DFT results

ordered ScIn0.5Ga0.5O3 in R3, #146, neutral Vac_Sc (site 1 of 2), 40-atom cell, from the pure elements
functional: MACE-MPA-0+D3(BJ) (machine-learned potential)
formation energy: 12.48 eV

NiCoVSi3 in R3m, #160, neutral Co_Si (next to 3 Co and 1 Ni), 24-atom cell, from the pure elements
functional: LAK
remark: doubtful: it includes the strain energy of another functional's geometry
formation energy: 1.94 eV

HgCd5S5Se in P31m, #157, neutral H_i, 36-atom cell, from the pure elements
functional: PET-OMat-S (machine-learned potential)
formation energy: 0.61 eV

Ru3Sb in Pm-3m, #221, neutral Ru_Sb, 32-atom cell, Sb-rich
functional: r2SCAN meta-GGA
formation energy: -2.19 eV

ordered SnS1.75Se0.25 in R3m, #160, neutral F_i, 24-atom cell, from the pure elements
functional: PBE+D3
remark: doubtful: it includes the strain energy of another functional's geometry
formation energy: -1.31 eV

ordered GaTe0.25Se0.75 in P3m1, #156, neutral Ga_Te, 32-atom cell, from the pure elements
functional: vdW-DF
remark: doubtful: it includes the strain energy of another functional's geometry
formation energy: 1.70 eV

SnInK in F-43m, #216, neutral K_In, 24-atom cell, from the pure elements
functional: DFT (PBE)
formation energy: 1.31 eV

SnSi3CGe3 in R3m, #160, neutral C_Si, 32-atom cell, from the pure elements
functional: SCAN
remark: doubtful: it includes the strain energy of another functional's geometry
formation energy: 3.35 eV

ordered In0.4Ga0.2Al0.4N in R3m, #160, neutral In_Al (site 1 of 2), 30-atom cell, from the pure elements
functional: r2SCAN+D3(BJ)
remark: doubtful: it includes the strain energy of another functional's geometry
formation energy: 2.71 eV

rock-salt indium monotelluride, neutral Vac_Te, 32-atom cell, In-rich
functional: PET-MAD-S 1.6 (machine-learned potential)
formation energy: 0.70 eV

WMoSe3Te in P3m1, neutral Se-on-Mo antisite, 24-atom cell, from the pure elements
functional: DFT (PBEsol)
remark: doubtful: it includes the strain energy of another functional's geometry
formation energy: 4.48 eV

ordered InAs0.25P0.75 in P-43m, #215, neutral In_As, 32-atom cell, from the pure elements
functional: DFT (PBEsol)
remark: doubtful
formation energy: 2.56 eV

R8 germanium, neutral Vac_Ge (site 1 of 2), under +1% of biaxial strain in the (0001) plane, 32-atom cell, from the pure elements
functional: GFN1-xTB (tight binding)
remark: doubtful: it includes the strain energy of another functional's geometry
formation energy: 0.60 eV

ordered MgTe0.25Se0.75 in R3m, #160, neutral Vac_Se (site 1 of 3), under -3% of biaxial strain in the (0001) plane (on the ordered crystal's own axes), 32-atom cell, from the pure elements
functional: PET-OMAD-S+D3(BJ) (machine-learned potential)
formation energy: 3.96 eV

tetragonal lanthanum oxyfluoride, neutral Vac_O, 24-atom cell, from the pure elements
functional: SevenNet-0+D3(BJ) (machine-learned potential)
formation energy: 7.52 eV

Ga2InN3 in P3m1, #156, neutral Vac_N (site 3 of 6), 36-atom cell, from the pure elements
functional: PET-OMat-S (machine-learned potential)
formation energy: 0.83 eV